[r²SCAN+rVV10 with HSE06 band edges] Pnma LaYO₃ (100) with an I-42d MgGeAs₂ (001) overlayer: valence band offset (film relative to the substrate) = 2.97 eV, conduction band offset (film relative to the substrate) = -1.88 eV
[dielectric-dependent PBE0] Ge/a-Mg₀.₆Lu₀.₄O₁.₀₃N₀.₁₁ interface (remark: a learned potential made the glass; this method failed its lab check): computed dielectric film band gap (Eg) = 4.556 eV
[r²SCAN with HSE06 band edges] Ti3Sb on F-terminated diamond(110) (remark: this method failed its lab check): φBn = 0.39 eV, φBp = 4.90 eV
[r²SCAN+rVV10 with HSE06 band edges] monolayer GeS on PdBi2 (remark: this method failed a lab check: a barrier's change between two contacts, against spectra): φBn = 0.839 eV, φBp = 1.56 eV
[r2SCAN meta-GGA] Si(001)/Sc₃Si₅(11-20) heterointerface with P atoms occupying Si sites, sheet concentration of 1.12×10¹⁴ atoms/cm² (remark: an idealized interface; this method failed its lab check): energy at the Si site in bulk Sc₃Si₅ relative to the main interface site = 0.48 eV
[r²SCAN with HSE06 band edges] GaAs (001)/Pd₅In₃ interface (remark: this method failed its lab check): φBn = 0.65 eV, φBp = 0.57 eV
[r2SCAN meta-GGA] 6H-SiC (0001)/Ni₂P interface: areal energy density of the interface = 1.40 J/m2
[r²SCAN+rVV10] Ag (111)/anti-CdI2-structured Nb₂C (0001): interfacial cleavage energy = 3.15 J/m2, work of adhesion (capped at twice the metal surface energy) = 2.48 J/m2, angle of contact = 0 deg, interfacial separation = 2.50 Å